trigonal Ca₃Mg₂Cu₂As₄ (P3̄m1, trigonal), (101̄2)-oriented surface, terminated by a half-occupied layer of Ca, with Cu beneath, from the bulk band edges / r²SCAN / electron affinity χ: 2.21 eV
15R-ZnS (R3m), (11-20) surface, ending in ZnS over ZnS, from the bulk band edges / HSE06 / electron affinity χ: 3.32 eV; vs experimental value: ZnS (zincblende, F-43m): electron affinity 3.9 eV